Computed values

At the r²SCAN+rVV10 level, Cs2ReO2Cl4 in I4/mmm shows a magnitude of the Re spin magnetic moment with spin-orbit coupling of 0.36 Bohr magnetons.
According to r²SCAN+rVV10 shifted to the HSE06 gap, tetragonal Tl2AgAsCl6 in #87 has a calculated E_onset − E_g of 0.96 eV, a threshold energy for direct absorption of 10 per micrometer of 3.36 eV, a direct absorption coefficient at 589 nm of 0.00 per μm and a limiting efficiency of a 0.5-micrometre-thick solar cell based on the direct absorption spectrum of 1.4 %.
According to r²SCAN, hexagonal Zr3Ni2In3 in #189 has a d_NN(Zr–Ni) of 2.74 Å and a d_NN(Ni–In) of 2.82 Å.
At the r²SCAN+U level, NaAg2CuCl6 in P1 shows a ΔH_f of -0.90 eV/atom.